Calculated properties

A Sc–F defect pair (Sc<sub>Hf</sub>–F<sub>O</sub>) in m-hafnium dioxide (charge -1, spin 1/2, on the O site with 3 Hf at a mean 2.08 Å, about C1 symmetry, nucleus: Hf with 7 O at 2.07 to 2.24 Å, 3.22 Å from the atom with the most spin) was studied in PBEsol on HSE06 geometries, where its site spin magnetisation (Voronoi-cell integration) equals 0.137 electrons. A C monovacancy complexed with a vanadium substitutional on Si in 4H-carborundum (4H polytype, charge +2, spin 1/2, on the hexagonal site of C and the quasi-cubic site of Si, about Cs symmetry, nucleus: V with 3 C at 1.93 to 2.06 Å, part of the defect and with the most spin) was studied in DD-PBE0 on HSE06 geometries, where its site spin magnetisation (Voronoi-cell integration) equals 0.989 electrons. A Co substitutional on Zr (Co<sub>Zr</sub>) in monoclinic zirconium oxide (charge -2, spin 3/2, about C1 symmetry, nucleus: Zr with 7 O at 1.97 to 2.34 Å, 3.85 Å from the atom with the most spin) was studied in HSE06, where its site spin magnetisation (Voronoi-cell integration) equals 0.005 electrons, its site-projected net spin of s character (PAW sphere) equals 0.001 electrons and its integrated d spin density inside the atomic PAW sphere equals 0.004 electrons. Within HSE06, Au on Si's site next to Bi on Si's site in diamond cubic Si (space group Fd-3m) (charge -1, spin 1/2, about C1 symmetry, nucleus: Si with 4 Si at 2.36 to 2.37 Å, 3.81 Å from the atom with the most spin, mean of 2 alike) is found to have a site spin magnetisation (Voronoi-cell integration) of 0.032 electrons, a site-projected net spin of s character (PAW sphere) of 0.003 electrons, a p-projected spin magnetization within the atom's PAW sphere of 0.011 electrons and an integrated d spin density inside the atomic PAW sphere of 0.001 electrons.